hybrid DFT (HSE06) run on ordered Hg0.25Zn0.75S in P6_3mc finished: calculated Eg^dir = 2.45 eV
DFT-PBEsol run on LaRuIrSi2 in I-4m2 finished: calculated density = 9.38 g/cc, decomposition energy ΔEd (compound minus competing phases) = -18 meV/atom, total density of states (TDOS) at EF = 0.48 per eV per atom
hybrid DFT (HSE06) run on cubic YHO in F-43m finished: calculated Eg^dir = 5.46 eV
DFT (r2SCAN) run on RbAlAs2S5 (110) in P1 finished: E_surf = 0.42 J/m2
r2SCAN+rVV10 run on Sr2Hf3Zn7 in P-3m1 finished: area-averaged γ of the equilibrium crystal shape (ECS) = 0.79 J/m2, relative area of the most exposed facet family in the Wulff construction = 63 %, flatness of the equilibrium crystal shape = 3.04, elongation of the equilibrium morphology = 1, equilibrium crystal shape (ECS) sphericity Ψ = 0.73, nanoparticle formation energy (size 5 nm) = -0.072 eV per atom
DFT (r2SCAN) run on La4HfN5 (10-17) in R-3m finished: work function Φ = 2.31 eV
DFT (r2SCAN) run on KBa2Pd2 in P6_3/mmc, non-spin-polarized finished: calculated density = 5.01 g/cc, cohesive energy (E_coh) = 2.89 eV per atom, total density of states (TDOS) at EF = 0.71 per eV per atom
r2SCAN+rVV10 run on TiSnO2F4 in P-1 finished: cell volume per atom = 12.0 Å³ per atom